Task: estimate the r2SCAN+rVV10 result for CsRb2TlNd4Te8 (C2/m).
Answer: formation energy -1.56 eV/atom

Q: What does G₀W₀@r2SCAN give for Sc3Te2Se (R-3m) (start: r²SCAN)?
A: The hot-electron lifetime at 2 eV (G0W0) is 2.0 fs, the mean free path for inelastic scattering of 2 eV electrons at the G0W0 level is 0.4 nm, the inelastic lifetime τ of 2 eV holes in the G0W0 approximation is 15.5 fs, the hole λ_inel (2 eV, G₀W₀) is 7.4 nm and the mean free path for inelastic scattering of 5 eV electrons at the G0W0 level is 0.5 nm.

Q: What does r2SCAN give for Ge2Nb2N5 (P-3m1)?
A: The formation energy is -0.61 eV/atom.

Q: What does rev-vdW-DF2 give for Ca2BiO (I4/mcm)?
A: The D(EF) is 0.124 per eV per atom.